First-principles data

Within GGA-PBEsol, the (V_Al + O_i) complex in Al2Sc (No. 227) (remark: not checked against measurements) is found to have a defect formation energy relative to the lowest-energy O site at the Al-rich limit where a native defect becomes spontaneous of 1.56 eV, a defect formation energy relative to the lowest-energy O site at the Sc-rich limit where a native defect becomes spontaneous of 0.61 eV and a formation energy relative to the most stable O site, at the midpoint of the chemical potential range of 1.08 eV.
The (V_Al + O_i) complex in copper dialuminide (CuAl2) (No. 140) was studied in RPBE (remark: not checked against measurements), where its defect formation energy relative to the lowest-energy O site at the Cu-rich limit where a native defect becomes spontaneous equals 0.67 eV, its defect formation energy relative to the lowest-energy O site at the Al-rich limit where a native defect becomes spontaneous equals 1.05 eV and its formation energy relative to the most stable O site, at the midpoint of the chemical potential range equals 0.86 eV.